Task: estimate the PBEsol result for the (100) surface of V3RuCo2Si3 (space group Imm2) (3.9 Å film).
Answer: mean distance to the nearest neighbour 2.177 Å, distance between the film's outermost nuclei 2.089 Å and shortest distance between two atoms 2.094 Å